Q: What does r²SCAN+rVV10 give for a free-standing (100) film of 6 cation layers cut from polar orthorhombic (Pca21) Hf0.5Zr0.5O2 (polar axis c, Hf and Zr in alternate planes, with 2 × (O replaced by NH) on each face per 26 Å² cell) (remark: not checked against measurements; sensitive to the arrangement of H; the k-mesh can miss a band edge)?
A: The electron affinity (from the bulk band edge, polarization's positive face) is 1.33 eV and the electron affinity (from the bulk band edge, polarization's negative face) is 1.50 eV.

Task: estimate the one-shot HSE06 on r²SCAN+rVV10 orbitals and geometries result for a freestanding (110)-oriented tetragonal HfO2 (P42/nmc) thin film with a thickness of 6 cation layers (orientation given for a 3.6 × 3.6 × 5.2 Å bulk cell, each surface carrying 4 adsorbed H2O per 26 Å²) (remark: not checked against measurements; some molecules are loosely bound and turn easily; sensitive to the arrangement of H; the k-mesh can miss a band edge).
Answer: electron affinity (from the bulk band edge, mean of both faces) 0.98 eV

Task: estimate the r²SCAN+rVV10 result for a freestanding (112)-oriented tetragonal ZrO2 (P42/nmc) thin film with a thickness of 8 cation layers (ε∥ = -1.5% (biaxial), both faces clean, (hkl) in the 3.6 × 3.6 × 5.2 Å setting) (remark: not checked against measurements; the k-mesh can miss a band edge).
Answer: electron affinity (from the bulk band edge, mean of both faces) 2.51 eV